Calculated properties

zincblende GaAs (F-43m), W_{i} defect, charge +2, spin 1, about C3v symmetry, nucleus: As with 4 Ga at 2.46 to 2.55 Å and 1 W at 2.85 Å, 2.85 Å from the atom with the most spin, mean of 3 alike / hybrid DFT (HSE06) (remark: the isotropic part lacks core polarization; in a test radical the isotropic part was over 25% off the all-electron value) / isotropic hyperfine coupling to arsenic-75 -4.17 MHz / ⁷⁵As anisotropic hyperfine constant b (A∥ = a + 2b) 6.58 MHz